Calculated properties

BiSn3Cu4 (space group Pmm2), Cd_Bi defect, 1 in 4
functional: HSEsol
electronic density of states near the Fermi level (within about 0.4 eV): 0.275 states/eV per atom